Calculated properties

Hf3TeS2H3Br3 (Cm) was studied in rev-vdW-DF2 (remark: doubtful: it includes the strain energy of another functional's geometry), where its mixing enthalpy with respect to R3m HfSHBr and R3m HfTeHBr equals 3.225 meV atom⁻¹.